DFT-r2SCAN gives monoclinic CuHgF5 (C2/m, no. 12) (remark: doubtful) a computed energy gap between occupied and unoccupied states of 0.680 eV.
SG4 predicts that tiemannite (mercury(II) selenide) has a computed energy gap between occupied and unoccupied states of 0.000 eV.
DFT-HSE06 gives substitutional Ta on the U site (Ta_U) in cubic dicesium uranium hexabromide (Fm-3m, no. 225) (1 out of 4) a computed energy gap between occupied and unoccupied states of 1.484 eV, a net spin magnetization integrated over the cell of 7 μ_B and a largest local spin magnetic moment μ_spin of 2.077 μ_B.
TM gives Er substituting for In (4-fold site) in InTe (I4/mcm) (1 in 16) a computed energy gap between occupied and unoccupied states of 0.000 eV.
BLYP gives tetragonal CdHg2SeTe2 (I-4m2, no. 119) a computed energy gap between occupied and unoccupied states of 0.000 eV.
DFT-HSE06 predicts that Ge substituting for Sb (site 5 of 5) in Ga7As2Sb5 (Cm) (1 in 15) has a computed energy gap between occupied and unoccupied states of 0.000 eV.
DFT-HSE06 predicts that a neutral N monovacancy (V_N) (site 5 of 8) in monoclinic Ga2AlB5N8 (Pm, no. 6) (calculated in a cell of 32 atoms) has a computed energy gap between occupied and unoccupied states of 0.000 eV.
SOGGA predicts that substitutional Ge on the Al site (Ge_Al) (next to 3 P and 1 Sb) in trigonal Ga2Al2P3Sb (P3m1, no. 156) (12.5% Ge-doped) has a computed energy gap between occupied and unoccupied states of 0.000 eV.
HSE06+D3(BJ) gives Bi substituting for Te (site 4 of 4) in Ga8Te4SeS3 (Pm) (1 in 8) a computed energy gap between occupied and unoccupied states of 0.000 eV.
DFT-HSE06 predicts that substitutional Zn on the Ga site (Zn_Ga) in orthorhombic Ba2InGaO5 (Ima2, no. 46) (1 out of 4) (remark: doubtful: the run may have ended in a false, metastable or unconverged electronic or spin state) has a computed energy gap between occupied and unoccupied states of 0.000 eV, a net spin magnetization integrated over the cell of 0.500 μ_B and a largest local spin magnetic moment μ_spin of 0.151 μ_B.
DD-RSH-CAM gives a neutral Mg monovacancy (V_Mg) in monoclinic RbMgAuTe2 (C2/m, no. 12) (calculated in a cell of 30 atoms) a computed energy gap between occupied and unoccupied states of 2.027 eV.
B3PW91 gives substitutional Cr on the Co site (Cr_Co) in rhombohedral CoPtF6 (R-3, no. 148) (1 out of 4) a computed energy gap between occupied and unoccupied states of 0.000 eV, a net spin magnetization integrated over the cell of 11 μ_B and a largest local spin magnetic moment μ_spin of 2.756 μ_B.
PBE0 predicts that substitutional Hf on the Bi site (Hf_Bi) in rhombohedral lithium bismuthate (R3c, no. 161) (1 out of 8) has a computed energy gap between occupied and unoccupied states of 0.000 eV, a net spin magnetization integrated over the cell of 1 μ_B and a largest local spin magnetic moment μ_spin of 0.222 μ_B.
DFT (LDA) predicts that a neutral N-on-P antisite (site 1 of 2) in Al6N3P2As (Pm) (24-atom cell) has a computed energy gap between occupied and unoccupied states of 0.000 eV.
DFT-HSE06 gives substitutional Lu on the Ba site (Lu_Ba) in rhombohedral Ba3NiO4 (R-3c, no. 167) (1 out of 12) a computed energy gap between occupied and unoccupied states of 2.300 eV, a net spin magnetization integrated over the cell of 7 μ_B and a largest local spin magnetic moment μ_spin of 1.532 μ_B.
DFT-HSE06 gives substitutional Fe on the Ga site (Fe_Ga) (site 5 of 5) in monoclinic In2Ga5As5Sb2 (Cm, no. 8) (1 out of 15) (remark: doubtful: the moment doesn't fit the electron count, so bands are partly filled on this k-mesh) a computed energy gap between occupied and unoccupied states of 0.000 eV, a net spin magnetization integrated over the cell of 4 μ_B and a largest local spin magnetic moment μ_spin of 3.380 μ_B.
DFT-PBEsol predicts that substitutional Al on the Si site (Al_Si) in trigonal Ge5Si (P31m, no. 157) (1 out of 6) has a computed energy gap between occupied and unoccupied states of 0.000 eV.
AM05 gives P substituting for Si (site 8 of 10) in SnGeSi10 (Pmm2) (1 in 20) a computed energy gap between occupied and unoccupied states of 0.000 eV.
rev-vdW-DF2 predicts that substitutional Sn on the As site (Sn_As) (next to 4 Al) in rhombohedral GaAl3As2Sb2 (R3m, no. 160) (1 out of 8) has a computed energy gap between occupied and unoccupied states of 0.000 eV.
r2SCAN50 gives K substituting for W (5-fold site) in La2W2O9 (P-1) (1 in 4) a computed energy gap between occupied and unoccupied states of 5.202 eV, a net spin magnetization integrated over the cell of 5 μ_B and a largest local spin magnetic moment μ_spin of 1.217 μ_B.
DFT-PBEsol gives substitutional N on the S site (N_S) (next to 1 Hg and 3 Zn) in monoclinic HgZnSSe (Cm, no. 8) (1 out of 9) a computed energy gap between occupied and unoccupied states of 0.000 eV.
GW (G0W0@r2SCAN) predicts that substitutional O on the N site (O_N) (site 2 of 4) in monoclinic SnSi2N4 (Cc, no. 9) (1 out of 16) has a computed energy gap between occupied and unoccupied states of 1.189 eV.
DFT-PBEsol predicts that a neutral O monovacancy (v_O) (site 3 of 3) in monoclinic ScVP2O8 (C2/m, no. 12) (calculated in a cell of 36 atoms) has a computed energy gap between occupied and unoccupied states of 0.088 eV.
DFT-PBEsol predicts that substitutional Sc on the vanadium site (Sc_V) in trirutile Ta2VO6 (1 out of 4) (remark: not the ground state; doubtful: the moment doesn't fit the electron count, so bands are partly filled on this k-mesh) has a computed energy gap between occupied and unoccupied states of 0.000 eV.